DFT results

Task: estimate the scalar-relativistic r2SCAN result for an isolated system of one neutral niobium atom and one neutral mercury atom (lowest-energy state found, zero impact parameter, as a function of c.m. collision energy) (remark: not checked against measurements).
Answer: distance of closest approach at 1 eV 2.252 Å, distance of closest approach at 3 eV 2.067 Å, distance of closest approach at 10 eV 1.801 Å, distance of closest approach at 30 eV 1.528 Å, distance of closest approach at 100 eV 1.228 Å and distance of closest approach at 300 eV 0.978 Å

Q: What does r2SCAN on r2SCAN+rVV10 geometries give for a Cl atom (bonded to Si, and to Mo of the surface; one of 2 alike) of intact adsorbed Si(nPr)Cl3 on adsorbate-free Mo (110) facet (adsorbate coverage of 0.89 per nm²) (remark: at best metastable, as a reacted form is lower)?
A: The initial-state Bader charge of Cl (no core hole) is -0.77 e, the QTAIM charge of Cl in the presence of the core hole, including the hole's charge is -0.17 e and the adsorbate Bader electron gain in the core-hole state (overstates charge transfer) is 0.50.